Computed values

formula	theory	work of separation [J/m²]	shortest distance across [Å]	contact potential [eV]
pyrite-type PdSb₂(100) on top of cubic LaSe(100)	r²SCAN+rVV10	1.49	2.80	2.31